| formula | space group | functional | result |
|---|---|---|---|
| α-lithium hexafluoroaluminate | - | HSE06 | calculated energy gap 10.70 eV |
| MgCN₂ (magnesium cyanamide) | R3̄m, No. 166 | r²SCAN | modulus of elasticity in shear 31 GPa; Young modulus 85 GPa |